Simulation summary

an O vacancy near the interface of amorphous Al2O3 on ZnO(11-20), 0.5 Å into the ZnO from interface 1 / TASK (remark: one site in one model; a metastable level in HSE06; the same calculation in HSE06 missed its lab check) / (+2/+1) charge transition level above the VBM of ZnO 1.45 eV / (+1/0) charge transition level above the VBM of ZnO 0.94 eV